We ran DFT-r2SCAN on interstitial H in loosely packed, low-density amorphous InGaZnO4 (5.53 g/cm³) (realization no. 6 of the 168-atom cell, electron chemical potential at the CBM, atomic reference ½H2) (remark: a learned potential made the glass; not checked against measurements; includes a lasting rearrangement of the glass) and found that its formation energy of a hydroxyl with two nearby trapped electrons at the most stable site in charge state -1 is -0.11 eV.

We ran HISS on Hf on Si's site next to a vacancy of O in alpha-quartz SiO2 (space group P3221) (net spin 0 μB at charge +2 and 1 μB at charge +1, in a metastable form at charge +1) (remark: it has rearranged away from the named sites; one charge is never the lowest (negative U); an unsure charge correction; one vibration describes it poorly; such values missed their lab check) and found that its Huang–Rhys factor for lattice relaxation after the charge-state change +1 → +2, evaluated in charge state +2 is 60, its effective phonon energy at charge +2, +2/+1 configuration coordinate is 19 meV, its Huang–Rhys factor for lattice relaxation after the charge-state change +2 → +1, evaluated in charge state +1 is 110, its effective phonon energy at charge +1, +2/+1 configuration coordinate is 19 meV and its emission bandwidth at 0 K for hole capture by a center of charge +1 is 0.48 eV.

When the gas-phase reaction SiH2(CO) → SiH2 + CO is calculated with CCSD(T)//PBE0-D3(BJ) (remark: not checked against measurements), the bond dissociation enthalpy, ΔH_298 is 90.8 kJ/mol.

When the dissociation of adsorbed CH3NH into adsorbed CH2NH and H on the Al/Ni-terminated NiAl(110) surface is calculated with RPBE//rev-vdW-DF2, the activation energy from the adsorbed reactant is 1.24 eV.

When the dissociation of adsorbed Al(CH3)2Cl2 into adsorbed Al(CH3)2Cl and Cl on the Al/Rh-terminated RhAl(110) surface is calculated with r²SCAN+rVV10//rev-vdW-DF2 (remark: the same calculation in rev-vdW-DF2 missed its lab check; no saddle was found on the path), the barrier along the proposed path, relative to the adsorbed reactant is 0.00 eV.

When the gas-phase ion-pair formation e⁻ + NHCl2 → NHCl⁺ + Cl⁻ + e⁻ is calculated with ωB97M-V//ωB97X-D3(BJ) (remark: not checked against measurements; a ground state's spin is unsure), the thermochemical threshold E_th(0 K) is 8.89 eV.

We ran DFT-PBEsol on hexagonal ZnO (space group No. 186) (B4 structure, tensile axis ∥ [10-10], uniaxial stress state) and found that its true stress σ at a tensile strain of 15% is 18.4 GPa, its true stress σ at a tensile strain of 15.6% is 18.2 GPa, its true stress σ at a tensile strain of 16.2% is 10.1 GPa and its true stress σ at a tensile strain of 17.5% is 11.0 GPa.

We ran r²SCAN on r²SCAN+rVV10 geometries on an F atom (bonded to Hf, and to Cu of the surface; one of 2 alike) of intact adsorbed HfF4 on bare Cu(111) (coverage 1.14 per nm²) and found that its F Bader charge (ground state) is -0.74 e, its net Bader charge of the core-ionized fluorine atom, core-hole charge included is -0.04 e and its adsorbate Bader electron gain in the core-hole state (overstates charge transfer) is 0.40.

We ran DFT-HSE06 on oxygen interstitial in an ruthenium(0001)/amorphous Al2O3/ruthenium(0001) stack (1.4 Å from the outermost electrode layer at interface 1, areal density 10.5×10¹³ cm⁻²) (remark: one site in one model; run without spin) and found that its Bader electrons gained by the electrode from the defect is -1.03 and its Bader charge of the O atom is -1.34 e.

We ran RPBE//r²SCAN+rVV10 on the reaction Te (adatom) + P (top layer) → Te (top layer) + P (adatom) (an adatom's exchange into the top layer) on clean InP(110) (1.47 nm² cell) (remark: not checked against measurements; a lower path may exist) and found that its reaction barrier is 1.52 eV and its activation energy of the reverse reaction is 1.01 eV.

When Zn(C2H5)(acac) on Ru(0001) (acac: acetylacetonate) is calculated with optB88-vdW//rev-vdW-DF2 (remark: the same calculation in rev-vdW-DF2 missed its lab check), the adsorbate binding energy (negative = attractive) is -2.46 eV and the energy of formation from Zn(s), CH4(g), H2O(g) and H2(g) is 4.32 eV.

We ran r²SCAN+rVV10 on an O atom (in C5H3F6O2; bonded to C, and to Si of the surface; accepting an H bond from O) of reacted hexafluoroacetylacetone (enol) (turned into C5H3F6O2 (with H from the slab, on Si)) on hydrogen-passivated Si(100)-2×1 surface with a single H on every dimer atom (0.85 nm⁻² coverage) (remark: other products may be lower) and found that its oxygen–carbon bond length is 1.42 Å, its adsorbate–surface O–Si bond length is 1.68 Å, its H···A hydrogen-bond length (accepted from O) is 1.82 Å and its vertical offset Δz from the highest non-H atom of the pre-adsorption surface is 1.6 Å.

We ran r²SCAN+rVV10 with PBEsol's Born charges and ε∞ on rutile TiO2 with 1 Al for Ti and 1 Ta for Ti in 8 formula units (lowest arrangement found, (101) film clamped to the lattice of MoO2, space group P1, the ideal rutile cell's axes, single domain at 0 K and fixed strain) (remark: this method missed its lab check; a very soft mode makes the permittivity uncertain normal to the film; for one orientation of the dopants; the cell is polar, so this may be a frozen ferroelectric's response; undoped rutile TiO2 comes out much too soft) and found that its lowest principal static dielectric constant is 75.6, its intermediate principal component of the diagonalized static dielectric tensor is 134 and its highest principal value of the static permittivity tensor is 248.

We ran rev-vdW-DF2 on CH3/t-MoSi2(112) (Si-terminated) (remark: this method missed its lab check on binding energies) and found that its ΔG_ads (harmonic approximation, 200 °C, 10 Pa) is -1.60 eV, its ΔG_ads (harmonic approximation, 300 °C, 10 Pa) is -1.36 eV and its ΔG_ads (harmonic approximation, 400 °C, 10 Pa) is -1.13 eV.

When a Zn atom (bonded to 4 O; 3.07 Å from the defect) at an O vacancy holding two H (charge +2; as one H on metal and a hydroxyl; the missing O was bonded to 1 In, 1 Ga and 2 Zn; nearest metals Ga at 1.9 Å, Zn at 2.0 Å, Zn at 2.2 Å, In at 3.1 Å and Ga at 3.5 Å) in amorphous In-Ga-Zn oxide (In:Ga:Zn = 1:3:6) is calculated with DFT-r2SCAN (remark: not checked against measurements; a learned potential made the glass; without the cell's charged background, about 0.2 eV higher per unit of positive charge; with the core hole its sign may differ), the initial-state ΔBE(Zn 1s) vs. the Zn mean in the defect-free film is -0.48 eV and the initial-state chemical shift of the Zn 1s XPS binding energy from the same atom's defect-free value is 0.03 eV.

When a Cl atom (in Cl4Ta; bonded to Ta, and to Mo of the surface) of reacted TaCl5 (split into Cl4Ta (on Mo and O) and Cl (on Mo)) on Mo(110)-(2×1) with 0.5 ML of O in threefold hollow sites (0.89 nm⁻² coverage) is calculated with RPBE ΔSCF on r²SCAN+rVV10 geometries (remark: not checked against measurements; other products may be lower), the Cl 2p3/2 binding energy shift relative to the average over inequivalent Cl atoms bonded to Ta in gas-phase TaCl5, with the adsorbate-free surface's work function added is -1.98 eV.

We ran r²SCAN+rVV10 on one Fe atom on free-standing monolayer 1H-MoS2 with two neighbouring empty S columns (where it lands) (remark: this method missed its lab check) and found that its perpendicular distance from the mid-plane of the sheet is 1.69 Å.

We ran r²SCAN+rVV10//rev-vdW-DF2 on a cyclopentadienyl (Cp) adlayer on Al/Sc-terminated Al3Sc(111) (slab cell with a surface area of 1.16 nm²) (remark: not checked against measurements; at best metastable in rev-vdW-DF2; a forced packing, past saturation) and found that its average formation energy per adsorbate at a coverage of 4.3 nm⁻², relative to gas-phase CH4 and H2 is 6.20 eV.

We ran r²SCAN+rVV10 on wurtzite ZnO doped with 66.7% Mg on the cation sites ((0001) film, ε_xx = ε_yy = -3%, single SQS cell (Mg32Zn16O48)) and found that its Q_Bader(Mg), mean is 1.73 e, its Q_Bader(Zn), mean is 1.26 e and its Q_Bader(O), mean is -1.57 e.

When the H-transfer step from adsorbed CH3CH2CH2C to the W(110) surface, CH3CH2CH2C* → CH3CH2CHC* + H* is calculated with harmonic transition-state theory on RPBE//rev-vdW-DF2, the log10(k_1/s⁻¹), forward step, T = 200 °C is 8.5, the log10(k_1/s⁻¹), forward step, T = 300 °C is 9.3, the log10(k_1/s⁻¹), forward step, T = 400 °C is 9.9 and the lg(k_rev/s⁻¹) at 300 °C, site-normalised, unit coverages is 8.3.

We ran r²SCAN+rVV10 on WCl5 adsorbed on bare NiSi(010), in the setting Pnma, whose b is the shortest axis (coverage 0.89 per nm², intact) (remark: the thin slab distorts; the surface is metastable, as it has a lower form; at best metastable, as a reacted form is lower in r2SCAN+rVV10) and found that its Bader net charge on the adsorbed molecule or its fragments is -1.51 e, its ΔΦ_ads is 0.62 eV and its modulus of the adsorbate's Hirshfeld-projected spin magnetic moment is 1.73 Bohr magnetons.

When Li substituting for In in bixbyite In2O3 (space group No. 206) (charge -2, C2 symmetry, atom: the defect's Li, with 6 O as neighbours) is calculated with DFT-r2SCAN, the largest eigenvalue of the on-site force-constant matrix (all other atoms held fixed) is 2.58 eV/Å², the on-site force constant along the intermediate principal axis (all other atoms fixed) is 2.47 eV/Å² and the lowest eigenvalue of the single-atom Hessian (all other atoms frozen) is 1.47 eV/Å².

When aqueous-phase acidic Si–F hydrolysis with H3O⁺ in a SiH2(SiH3)–F cluster representing silicon after halogen etching (1 M etchant, 3 more waters treated explicitly, associative channel) is calculated with ωB97M-V/C-PCM//B3LYP-D4 (remark: this method missed its lab check; probably too high, as the hydronium must stay beside the bond), the Gibbs energy of activation at 25 °C taken as the largest increase from the reactants or any preceding minimum is 77.5 kJ/mol and the log10(k_Eyring/s⁻¹) per bond at 25 °C with 1 mol/L etchant is -0.8.

We ran DFT-HSE06 on polar orthorhombic Hf0.5Zr0.5O2 whose cation sites are 6.25% Y and 6.25% Sc, with 3.12% of the O sites vacant to compensate (σ = 0, single SQS configuration, Hf14Zr14Y2Sc2O62) (remark: not checked against measurements; the polar phase is strongly distorted) and found that its a-axis length is 5.229 Å, its cell length b is 5.076 Å and its c-axis lattice constant is 5.106 Å.